[r²SCAN+rVV10//rev-vdW-DF2] SiH2Cl2(ads) → SiHCl2(ads) + H(ads) on Si-terminated NbSi2(10-12) (remark: not checked against measurements): Δ_rE for separately adsorbed species = -0.52 eV
[r2SCAN] non-crystalline In-Ga oxide of metal composition In:Ga = 1:1, In atom (neighbours O at 2.09, 2.11, 2.16, 2.18 and 2.28 Å; H at 2.44 Å; nearest metal Ga at 3.14 Å; 2.11 Å from the defect) at an O vacancy holding two H (charge +1; as H2; the missing O was bonded to 1 In and 2 Ga; nearest metals Ga at 1.8 Å, In at 2.1 Å, Ga at 3.0 Å, Ga at 3.0 Å and Ga at 3.2 Å) (remark: not checked against measurements; a learned potential made the glass; it may ionize in a larger cell; this method's Ga and In couplings were 30 to 70% too small in two measured radicals; the isotropic part lacks core polarization; this form is never the stable one in HSE06): isotropic hyperfine interaction with the indium-115 nucleus = 1169 MHz, smallest-magnitude principal value of the ¹¹⁵In hyperfine tensor = 1128 MHz, ¹¹⁵In hyperfine interaction along the principal axis of second-strongest coupling = 1133 MHz, largest-magnitude principal value of the ¹¹⁵In hyperfine tensor = 1245 MHz
[r²SCAN+rVV10] Si0.5Ge0.5(100)-(2×1), with one H on each dimer atom, after adsorbing 1.6 HF per nm², removal of one surface atom as GeH2(g), 1.23 nm² cell (remark: not checked against measurements; a rebuilt layer, which a real surface needn't reach; an upper bound; one random arrangement of the alloy): ΔE_removal at the most favorable site found, with any ligands drawn from the surface = 4.15 eV
[r2SCAN] cubic InP in F-43m, stretched equally in all directions within (111), thickness unconstrained: relative volume change at 24% biaxial strain = 39.3 %, relative volume change at 26% biaxial strain = 43.0 %
[harmonic transition-state theory on rev-vdW-DF2] the reaction CH3* + O* → CH2* + OH* on Rh(211) (remark: this method missed its lab check on barriers): log10(k_f/s⁻¹) at 200 °C, per site at unit coverages = 1.8, log10(k_f/s⁻¹) at 300 °C, per site at unit coverages = 3.6, log10(k_f/s⁻¹) at 400 °C, per site at unit coverages = 4.9, log₁₀(k_−1/s⁻¹), reverse step, per site with θ = 1 for each reacting adsorbate, T = 300 °C = 2.1
[ωB97M-V//PBE0-D3(BJ)] gaseous GaF2: ground-spin-state multiplicity = 2
[r²SCAN + defect scattering theory] RhAl in Pm-3m, off-center H on Al's site (remark: not checked against measurements; may not be converged with the cell's size): residual resistivity increase per at.% of defects, dilute limit = 3.78 μΩ cm per at.%
[r2SCAN] non-crystalline In-Zn oxide of metal composition In:Zn = 1:3, O atom (neighbours Zn at 1.97 Å (which has 4 O), Zn at 2.00 Å (4 O), In at 2.08 Å (5 O), In at 2.37 Å (5 O); 2.54 Å from the defect) at an O vacancy holding two H (charge 0; as two H on metals; the missing O was bonded to 3 In and 1 Zn; nearest metals In at 2.1 Å, Zn at 2.1 Å, In at 2.2 Å, In at 2.6 Å and Zn at 2.9 Å) (remark: such values missed their lab check; a learned potential made the glass): C_Q (e²qQ/h) of ¹⁷O = -3.39 MHz, EFG asymmetry parameter η = 0.64
[HSE06] beta-Si3N4, Ti interstitial, charge 0, spin 1, about Ci symmetry, nucleus: Ti with 6 N at 2.44 to 2.46 Å and 6 Si at 2.71 to 2.81 Å, part of the defect and with the most spin (remark: transition-metal guests' couplings missed their lab check; this charge is never the stable one; much of the isotropic part may be the PAW potential's error; the orbital term is left out, and may be large): smallest-magnitude principal value of the ⁴⁷Ti hyperfine tensor = -4.68 MHz, intermediate-magnitude principal value of the ⁴⁷Ti hyperfine tensor = -12.5 MHz, largest-magnitude principal value of the ⁴⁷Ti hyperfine tensor = -19.2 MHz, core spin-polarisation contribution to the ⁴⁷Ti Fermi contact term = 37.3 MHz
[r²SCAN on HSE06 geometries] Si, substitutional Co, charge -2, spin 3/2, about Td symmetry, nucleus: Si with 4 Si at 2.35 to 2.36 Å, 3.84 Å from the atom with the most spin, mean of 12 alike (remark: sensitive to the k-mesh): atomic spin population (Voronoi partitioning) = 0.023 electrons
[r²SCAN+rVV10] W_4 supported on hydroxylated α-Al2O3 (0001) with 15.3 bridging OH/nm² (remark: this method missed its lab check; reactions weren't searched for, so a lower one may exist): energy of a surface-bond-breaking form relative to the ground-state intact form = -2.17 eV
[scalar-relativistic CCSD(T)] an isolated pair of neutral Zn and La atoms, lowest electronic state found, head-on collision, by centre-of-mass energy (remark: not checked against measurements): distance of closest approach r_0 at E = 10 eV = 1.744 Å, distance of closest approach r_0 at E = 30 eV = 1.437 Å, distance of closest approach r_0 at E = 100 eV = 1.127 Å, distance of closest approach r_0 at E = 300 eV = 0.885 Å, distance of closest approach r_0 at E = 1000 eV = 0.651 Å, distance of closest approach r_0 at E = 3000 eV = 0.4635 Å
[r²SCAN+rVV10] MgF2(110) surface, reaction Mg(NH3)* + NH3(g) → Mg(NH3)2* at a top Mg atom (originally bonded to 5 F), A = 1.58 nm² per surface cell (remark: not checked against measurements; a state may be metastable): energy change on ligand uptake = -0.10 eV
[rev-vdW-DF2//r²SCAN+rVV10] BF3/a-SiO2 with 4.1 surface Si-CH3 groups per nm², coverage 0.69 per nm², reacted: split into BCH3F2 (with CH3 from the surface, unbound) and F (on Si), 1 B-F bond opened (remark: not checked against measurements; one small patch, and a learned potential made the glass; other products may be lower): reactive adsorption energy E_ads vs. gas-phase adsorbate (more negative = stronger binding) = -0.74 eV
[rev-vdW-DF2] the reaction CH2CHCCH2O* → CHCHCCH2O* + H* on Ru(10-11) (remark: this method missed its lab check): activation barrier relative to the adsorbed reactant = 0.27 eV
[PBEsol + spin-orbit coupling + Landauer transport] MnP-type PtSi(010) / NaCl-type TaN(111) (7 atomic planes, Ta-terminated) / MnP-type PtSi(010) junction, stack listed bottom to top, 1:4:1 surface unit cells, maximum strain 2.9%, twist between close-packed rows of successive crystals 15° then 15° (remark: the same calculation in r2SCAN missed its lab check on sharp joins of pure metals; an idealized interface; a layer is distorted or partly rebuilt): Sharvin-corrected specific resistance = 5.02 fΩ m², R̄ = 66.4 %, G/A (Landauer) = 0.1324 ×10¹⁵ S/m²
[HSE06-D3(BJ)//r²SCAN+rVV10] wurtzite CoO(0001) with 5.7 bridging OH per nm² (a model of cobalt's native oxide), reaction MoCl5 → MoCl4* + Cl*, 1.40 nm² cell (remark: r2SCAN+rVV10 missed its lab check on barriers; a higher saddle may lie on the way; a lower path may exist; other bonds change too): ΔE‡ relative to the separated reactants = -4.23 eV
[ωB97M-V//ωB97X-D3(BJ)] gas-phase dissociation MoO2Cl2(NMe3)⁺ (in loosely held pieces) → MoOCl2(NMe3) + O⁺ (remark: not checked against measurements; a ground state's spin is unsure): dissociation energy (T = 0 K) = 10.79 eV
[PBE0-D3(BJ)//ωB97X-D3(BJ)] gas-phase dissociative ionization e⁻ + W(OMe)3 → W(OMe)2⁺ + OCH3 + 2 e⁻ (remark: not checked against measurements): 0 K thermochemical threshold energy = 9.90 eV
[r2SCAN] amorphous InGaZnO4 of low density (5.53 g/cm³), O atom (neighbours Ga at 1.78 Å (which has 4 O), In at 1.98 Å (4 O); 3.89 Å from the defect) at an O vacancy (charge +2; the missing O was bonded to 3 In and 1 Zn; nearest metals In at 2.2 Å, In at 2.4 Å, In at 2.8 Å, In at 3.3 Å and Zn at 3.5 Å) (remark: such values missed their lab check; a learned potential made the glass; includes a lasting rearrangement of the glass): C_Q (e²qQ/h) of ¹⁷O = -5.66 MHz, EFG asymmetry parameter η = 0.76
[HSE06 on r²SCAN+rVV10 geometries] polar orthorhombic ZrO2 with Ce substituting for 6.25% of the cations, biaxially strained (-2%) (001) film, single Zr30Ce2O64 SQS, coherent polarization reversal by exchange of the polar and nonpolar spacer layers: theoretical bandgap (at the transition state) = 4.21 eV
[BEEF-vdW on rescaled rev-vdW-DF2 geometries] Ti substituting for one W atom at a depth of 3.1 Å in Si-terminated tetragonal WSi2(112) (remark: the same calculation in rev-vdW-DF2 missed its lab check on pure metals): substitutional energy of Ti at the W site (μ_Ti and μ_W from the pure solids) = -0.28 eV, E_segr from a like site at 5.1 Å depth to this site (negative if exothermic) = 0.00 eV
[HSE06 on r²SCAN geometries] non-crystalline In-Zn oxide of metal composition In:Zn = 1:1, O atom (bonded to 4 In; 3.35 Å from the defect) at interstitial H (charge -1; as H on metal; nearest metals In at 1.7 Å, In at 1.9 Å, In at 2.7 Å, In at 2.8 Å and In at 3.4 Å) (remark: such values missed their lab check; a learned potential made the glass; usually not the lowest form at this charge; the sign means little, as η is near 1): C_Q (e²qQ/h) of ¹⁷O = -1.39 MHz
[rev-vdW-DF2] dissociation of adsorbed CH3C(CH)O into adsorbed CH3C(C)O and H on Co(0001) (remark: not checked against measurements): Δ_rE for separately adsorbed species = 0.13 eV
[r2SCAN] non-crystalline Ga-Zn oxide of metal composition Ga:Zn = 1:1, Zn atom (bonded to 4 O; 3.29 Å from the defect) at an O vacancy (charge 0; the missing O was bonded to 2 Ga and 1 Zn; nearest metals Ga at 1.4 Å, Zn at 1.8 Å, Ga at 2.1 Å, Ga at 3.3 Å and Zn at 3.3 Å) (remark: such values missed their lab check; a learned potential made the glass): ⁶⁷Zn NMR quadrupolar coupling parameter C_Q = 31.2 MHz, EFG asymmetry parameter η = 0.34
[r²SCAN+rVV10] a free-standing (-101) film of 8 cation layers cut from monoclinic (P21/c) ZrO2, with 1 × (O added as a peroxide) on each face per 35 Å² cell (remark: not checked against measurements; the k-mesh can miss a band edge): ionization energy of the surface with the higher vacuum level = 7.20 eV, E_vac − E_VBM at the surface with the lower E_vac = 6.07 eV, higher-vacuum-level-side electron affinity = 4.01 eV, depth of the conduction band minimum below the lower of the two surface vacuum levels = 2.88 eV, theoretical bandgap (counting any surface states) = 3.18 eV
[ωB97M-V//ωB97X-D3(BJ)] the gas-phase dissociative ionization e⁻ + GeH2(NCMe) → GeH(NCMe)⁺ + H + 2 e⁻, NCMe: acetonitrile (remark: not checked against measurements): 0 K thermochemical threshold energy = 8.94 eV
[LAK + Boltzmann transport with a constant relaxation time] orthorhombic Ba3Sn5 in Cmcm, r2SCAN-relaxed structure, b < a < c (remark: the same calculation in r2SCAN missed its lab check on Hall coefficients for a constant mean free path): ordinary low-field Hall coefficient R_H for B ∥ a at 295 K (negative for electrons) = 10.2 ×10⁻¹⁰ m³/C, 295 K ordinary Hall coeff. (low field, B along b, − for electrons, + for holes) = 12.8 ×10⁻¹⁰ m³/C, ordinary weak-field Hall coefficient at 295 K with the field along the c axis (negative for electron-like carriers) = -3.15 ×10⁻¹⁰ m³/C, directional mean of the ordinary Hall coefficient for ω_cτ ≪ 1 at 295 K (R_H < 0 for electrons) = 6.63 ×10⁻¹⁰ m³/C
[LDA] t-HfO2 (space group P42/nmc) with uncompensated vacancies on 3.12% of the O sublattice, constrained to polar-phase (111) (ε_biaxial = 0%), own most stable orientation, Hf32O62 per cell (remark: not checked against measurements): direction-averaged optical permittivity = 5.67
[r²SCAN-D4/SMD//B3LYP-D4 with no outer waters and a literature proton hydration energy] acid dissociation [Cu(C3H4N2)(H2O)3]⁺ ⇌ [Cu(C3H4N2)(OH)] + 2 H2O + H⁺ in water, ligand, in any protonation state: pyrazole (remark: the same calculation in ωB97M-V/SMD missed its lab check; the method's mean absolute error on like measurements is 4.0 log units): acidity constant pK_a at 25 °C = 5.4
[r²SCAN-D4//PBE0-D3(BJ)] gas-phase reaction Rh(acac)3 + NH3 → Rh(NH2)(acac)2 + Hacac, acac: acetylacetonato (remark: not checked against measurements; the saddle lies below the separated products; a lower saddle may have been missed; the barrier from the reactants' complex may be much higher): enthalpy of activation at 298 K (one step, relative to separated reactants) = 113.0 kJ mol⁻¹
[r2SCAN] amorphous In-Ga-Zn-O (In:Ga:Zn = 1:1:2), Ga atom (bonded to 4 O; 3.10 Å from the defect) at an O vacancy holding one H (charge -1; as H on metal; the missing O was bonded to 1 In and 2 Zn; nearest metals Zn at 1.6 Å, Zn at 1.9 Å, In at 2.0 Å, Zn at 3.0 Å and Zn at 3.1 Å) (remark: such values missed their lab check; a learned potential made the glass; it may ionize in a larger cell; metals trap two of the electrons, and in HSE06 such forms are almost never as stable as charge +1): ⁷¹Ga quadrupolar coupling constant C_Q = 12.9 MHz, EFG asymmetry parameter η = 0.52